Calculations on Mn diffusion along the Σ5 (310)[001] symmetric tilt grain boundary in fcc Ir with GGA-PBEsol (remark: the same calculation in r2SCAN missed its lab check) yield an Arrhenius activation energy for diffusion along [13̄0], including any point-defect formation term of 2.23 eV.